monoclinic ReRh3As4 (space group Pm, #6) by HSE06 -> average DOS within approximately ±0.4 eV of the Fermi level 0.351 states/eV per atom
Rh2Cu5 (space group C2/c) by WC -> average DOS within approximately ±0.4 eV of the Fermi level 0.981 states/eV per atom
trigonal Cu2ScCaGe2 (space group P-3m1, #164) by PBEsol -> average DOS within approximately ±0.4 eV of the Fermi level 0.365 states/eV per atom, shear modulus (VRH average) 52.22 GPa, VRH Young's modulus 128.5 GPa, elastic stiffness constant C11 195.8 GPa, elastic stiffness constant C12 49.31 GPa, elastic stiffness constant C13 40.92 GPa
tetragonal PdTa (space group P4/nmm, #129), palladium-site arsenic, 1 in 16 by r2SCAN -> average DOS within approximately ±0.4 eV of the Fermi level 0.631 states/eV per atom
rhombohedral Ti4Zr3HfN8 (space group R3m, #160), titanium-site vanadium (site 3 of 4), 8.33% V by MS-B86bl -> average DOS within approximately ±0.4 eV of the Fermi level 0.377 states/eV per atom
cubic Ga5CuO8 (space group F-43m, #216), oxygen-site chlorine (next to 4 Ga), 1 in 16 by PBEsol -> average DOS within approximately ±0.4 eV of the Fermi level 0.116 states/eV per atom, total spin moment per cell 0.000 μB, largest local spin magnetic moment μ_spin 0.000 μB
orthorhombic Ga4AuPt3Sr2 (space group C222, #21), gallium-site aluminum (site 1 of 3), 1 in 12 by BEEF-vdW -> average DOS within approximately ±0.4 eV of the Fermi level 0.488 states/eV per atom
tetragonal Ni8CoFe (space group P4/m, #83) by HSE06 -> average DOS within approximately ±0.4 eV of the Fermi level 0.356 states/eV per atom, DOS spin polarization near EF -43.20 %, largest local spin magnetic moment μ_spin 3.504 μB